| Formula | Space group | System | Theory | Remark | Result | expt. |
|---|---|---|---|---|---|---|
| AuInGa | No. 216 | Pb substitutional on In, 1 in 8 | GGA-PBE | doubtful | density of states within about 0.4 eV of the Fermi level 0.311 states/eV per atom | - |
| Hf2Zr4CN5 | No. 156 | - | GGA-PBE | - | density of states within about 0.4 eV of the Fermi level 0.277 states/eV per atom | - |
| TaNb3Mo2 | No. 164 | - | GGA-PBEsol | - | density of states within about 0.4 eV of the Fermi level 0.857 states/eV per atom; energy of mixing from TaNb and NbMo in the Pm-3m structure 8.223 meV/atom | - |
| CuSnO2 | - | two-dimensional (2D) nanosheet | PBE+D3 | - | density of states within about 0.4 eV of the Fermi level 0.330 states/eV per atom; spin polarisation near the Fermi level -2.77 %; largest spin moment on one atom 0.442 μB | - |
| TaPbS2 | No. 187 | - | GGA-PBE | doubtful | density of states within about 0.4 eV of the Fermi level 0.308 states/eV per atom | - |
| ZrTiSn2 | No. 31 | Pb substitutional on Sn (10-fold site), 1 in 16 | r²SCAN | - | density of states within about 0.4 eV of the Fermi level 0.501 states/eV per atom | - |
| K2AgBiSb2 | P-4m2 | neutral Sb vacancy, 24-atom cell | GGA-PBEsol | doubtful | density of states within about 0.4 eV of the Fermi level 0.257 states/eV per atom | - |
| NiCuAl2 | No. 10 | Si substitutional on Al (next to 6 Al, 2 Cu and 4 Ni), 1 in 16 | GGA-PBEsol | - | density of states within about 0.4 eV of the Fermi level 0.374 states/eV per atom | - |
| gold (Au) | - | neutral interstitial H, 27-atom cell | PBE+D3(BJ) | doubtful | density of states within about 0.4 eV of the Fermi level 0.303 states/eV per atom | - |
| Hf3VSe8 | - | two-dimensional (2D) nanosheet | GGA-PBEsol | doubtful | density of states within about 0.4 eV of the Fermi level 0.421 states/eV per atom | - |
| HfMoAs2 | No. 44 | Sb substitutional on As (next to 2 Hf and 4 Mo), 1 in 18 | GGA-PBEsol | doubtful: the average over energy may be far from the value at the Fermi level itself, and can even change the other way | density of states within about 0.4 eV of the Fermi level 0.279 states/eV per atom | - |
| Ta3NbSi4C8 | No. 156 | neutral C vacancy (site 1 of 8), 48-atom cell | r²SCAN | - | density of states within about 0.4 eV of the Fermi level 0.254 states/eV per atom | - |
| Ti4AlGeC2 | No. 187 | - | DFT-LDA | - | density of states within about 0.4 eV of the Fermi level 0.387 states/eV per atom | - |
| Ni | Fm-3m | - | revPBE | - | density of states within about 0.4 eV of the Fermi level 1.470 states/eV per atom; spin polarisation near the Fermi level -67.93 %; largest spin moment on one atom 0.671 μB | ordered moment 0.6 μB (fcc, for Ni, 0 K, neutron diffraction) |
| HfTi4Se10 | No. 164 | - | PBE+D3(BJ) | - | density of states within about 0.4 eV of the Fermi level 0.296 states/eV per atom | - |
| tungsten (W) | - | - | GGA-PBE | - | density of states within about 0.4 eV of the Fermi level 0.480 states/eV per atom | - |